First-principles data

| Crystal | Space group | System | Method | Remark | Result |
|---|---|---|---|---|---|
| Pt3SSe3Te2 | Cm | (010) surface, 3.9 Å film | PBEsol | - | CBM depth below vacuum 4.6 eV |
| V$_{11}$Cr | Cmmm, No. 65 | (010) slab, 6.3-Å-thick slab | HSEsol | - | density of states within about 0.2 eV of the Fermi energy 1.010 states/eV per atom |
| Mg3Y2Si3N8 | Pm | neutral Y interstitial, 32-atom cell, from the pure elements | r2SCAN+D3(BJ) | doubtful: it includes the strain energy of another functional's geometry | ΔE$_f$ 2.3 eV |
| TiSiC2 | P-4m2 | - | PBEsol | - | volume per atom 12 Å³/atom |
| Pt$_9$Ag$_2$Au$_4$ | P$\bar{1}$, No. 2 | - | PET-OMAD-S (machine-learned potential) | - | shear modulus (VRH average) 46.98 GPa; Young's modulus (Voigt–Reuss–Hill average) 131.3 GPa; highest Gamma-point phonon wavenumber of the calculated cell 179.6 cm⁻¹; excess enthalpy over a mechanical mixture of R$\bar{3}$m Pt$_3$Au$_2$ and R$\bar{3}$m Pt$_3$Ag$_2$ -5.578 meV per atom; ν$_{VRH}$ 0.398; longitudinal wave speed c$_L$ in a polycrystal 3.770 km/s |
| AgCd$_2$AlTe$_4$ | I$\bar{4}$2m, No. 121 | - | HSE06 | - | C44 21.90 GPa; ν$_{VRH}$ 0.331; longitudinal wave speed c$_L$ in a polycrystal 3.403 km/s; isotropic aggregate V$_S$ 1.712 km/s; Debye temperature Θ$_D$ from the average sound velocity 178.1 K |
| ordered In$_{0.25}$Al$_{0.75}$As$_{0.25}$Sb$_{0.75}$ | Cm, No. 8 | (010) slab, 8.7-Å-thick slab | HSEsol | - | CBM depth below vacuum 3.9 eV |
| Sr$_4$In$_2$N | I4$_1$/amd, No. 141 | boron-on-nitrogen substitution (BN), 1 in every 4 substituted | PET-OMat-S (machine-learned potential) | - | substitutional energy 4.1 eV |